First-principles data

Compound & Case & Method & Remark & non-dissociative adsorption energy (negative if bound) [eV] \\
\hline
model SiOCH: methylated a-SiO$_{2}$, 2.8 Si-CH$_{3}$ nm⁻², 1.4 OH nm⁻² & FC6H4NH2 adsorbed, surface cell area 1.45 nm² & r2SCAN+rVV10 & not checked against measurements; one patch of a glass that a learned potential made; the slab may have a lower form & -0.94 \\